Calculated properties

compound & space group & case & method & remark & surface energy γ [J m-2] \\
\hline
VPd6Sb & Fm-3m & (111) surface & r²SCAN & - & 1.36 \\
CaC2 & P-1 & (001) surface & r²SCAN & - & 0.75 \\
magnesium aluminum selenide (MgAl$_2$Se$_4$) & I-4 & (211) slab & r2SCAN+rVV10 & - & 0.75 \\
beryllium tungsten nitride (BeWN$_2$) & R3m & (10-14) slab & r²SCAN & may be polar & 2.87 \\